First-principles data

rutile tin dioxide, defect pair of a N-for-O substitution and an interstitial H atom (N_O–H_i), charge +1, spin 1/2, about Cs symmetry, nucleus: Sn with 5 O at 2.02 to 2.24 Å and 1 N at 2.10 Å, 2.1 Å from the atom with the most spin, mean of 2 alike
functional: r2SCAN on HSE06 geometries
remark: a lower, rearranged state exists; the isotropic part lacks core polarization
isotropic ¹¹⁹Sn hyperfine coupling constant A_iso: 432 MHz
axial hyperfine parameter b(¹¹⁹Sn) in A∥ = a + 2b: 10.9 MHz